Computed values

## CaRu2Al10 (Cmcm)
r2SCAN meta-GGA results
elastic stiffness constant C<sub>44</sub>: 73.5 GPa
elastic stiffness constant C<sub>55</sub>: 68.0 GPa
elastic stiffness constant C<sub>66</sub>: 58.7 GPa

## C<sub>2</sub>H<sub>8</sub>ClN<sub>5</sub>O (P-1)
r²SCAN+rVV10 results
elastic stiffness constant C<sub>44</sub>: 4.6 GPa
elastic stiffness constant C<sub>55</sub>: 8.1 GPa
elastic stiffness constant C<sub>66</sub>: 1.3 GPa
elastic stiffness constant C<sub>14</sub>: 1.5 GPa
elastic stiffness constant C<sub>15</sub>: 5.3 GPa
elastic stiffness constant C<sub>16</sub>: 1.3 GPa

## TeO<sub>2</sub> (tellurium dioxide) (C2)
r2SCAN meta-GGA results
elastic stiffness constant C<sub>44</sub>: 11.4 GPa
elastic stiffness constant C<sub>55</sub>: 33.4 GPa
elastic stiffness constant C<sub>66</sub>: 11.0 GPa
elastic stiffness constant C<sub>15</sub>: 8.4 GPa
elastic stiffness constant C<sub>25</sub>: 2.6 GPa
elastic stiffness constant C<sub>35</sub>: 16.5 GPa

## La<sub>2</sub>Pt<sub>4</sub>Al<sub>3</sub>Sn intermetallic (P-4m2)
r2SCAN meta-GGA results
elastic stiffness constant C<sub>11</sub>: 179 GPa
elastic stiffness constant C<sub>12</sub>: 68.8 GPa
elastic stiffness constant C<sub>13</sub>: 116 GPa
elastic stiffness constant C<sub>33</sub>: 165 GPa
elastic stiffness constant C<sub>44</sub>: 36.5 GPa
elastic stiffness constant C<sub>66</sub>: 12.4 GPa

## C<sub>10</sub>H<sub>16</sub>CdN<sub>2</sub>O<sub>4</sub>S<sub>4</sub> (P-1)
r²SCAN+rVV10 results
elastic stiffness constant C<sub>11</sub>: 43.4 GPa
elastic stiffness constant C<sub>12</sub>: 9.6 GPa
elastic stiffness constant C<sub>13</sub>: 9.4 GPa
elastic stiffness constant C<sub>22</sub>: 26.3 GPa
elastic stiffness constant C<sub>23</sub>: 12.1 GPa
elastic stiffness constant C<sub>33</sub>: 19.4 GPa

## strontium tantalum vanadium oxide (Sr<sub>2</sub>TaVO<sub>6</sub>) (I4/m)
r²SCAN+U results
elastic stiffness constant C<sub>16</sub>: -2.4 GPa

## Hf<sub>2</sub>Pd<sub>3</sub>Zn<sub>2</sub> intermetallic (C2/m)
r2SCAN meta-GGA results
elastic stiffness constant C<sub>11</sub>: 214 GPa
elastic stiffness constant C<sub>12</sub>: 116 GPa
elastic stiffness constant C<sub>13</sub>: 83.6 GPa
elastic stiffness constant C<sub>22</sub>: 250 GPa
elastic stiffness constant C<sub>23</sub>: 72.4 GPa
elastic stiffness constant C<sub>33</sub>: 205 GPa

## AgAu2Sn4 (C2/m)
r2SCAN meta-GGA results
elastic stiffness constant C<sub>44</sub>: 13.6 GPa
elastic stiffness constant C<sub>55</sub>: 23.6 GPa
elastic stiffness constant C<sub>66</sub>: 25.6 GPa
elastic stiffness constant C<sub>15</sub>: -5.8 GPa
elastic stiffness constant C<sub>25</sub>: -6.6 GPa
elastic stiffness constant C<sub>35</sub>: 3.0 GPa

## Pd<sub>12</sub>Cu<sub>3</sub>Au intermetallic (P4/mmm)
r2SCAN meta-GGA results
elastic stiffness constant C<sub>11</sub>: 218 GPa
elastic stiffness constant C<sub>12</sub>: 159 GPa
elastic stiffness constant C<sub>13</sub>: 160 GPa
elastic stiffness constant C<sub>33</sub>: 216 GPa
elastic stiffness constant C<sub>44</sub>: 72.2 GPa
elastic stiffness constant C<sub>66</sub>: 73.7 GPa

## strontium nickel palladium arsenide (Sr<sub>2</sub>NiPdAs<sub>4</sub>) (Amm2)
r2SCAN meta-GGA results
elastic stiffness constant C<sub>11</sub>: 131 GPa
elastic stiffness constant C<sub>12</sub>: 48.5 GPa
elastic stiffness constant C<sub>13</sub>: 59.5 GPa
elastic stiffness constant C<sub>22</sub>: 112 GPa
elastic stiffness constant C<sub>23</sub>: 50.8 GPa
elastic stiffness constant C<sub>33</sub>: 141 GPa

## SmK<sub>2</sub>P<sub>2</sub>S<sub>7</sub> (C2)
r²SCAN+rVV10 results
elastic stiffness constant C<sub>46</sub>: 0.7 GPa

## TaWAl2 (Pm)
r2SCAN meta-GGA results
elastic stiffness constant C<sub>11</sub>: 373 GPa
elastic stiffness constant C<sub>12</sub>: 123 GPa
elastic stiffness constant C<sub>13</sub>: 94.7 GPa
elastic stiffness constant C<sub>22</sub>: 317 GPa
elastic stiffness constant C<sub>23</sub>: 107 GPa
elastic stiffness constant C<sub>33</sub>: 326 GPa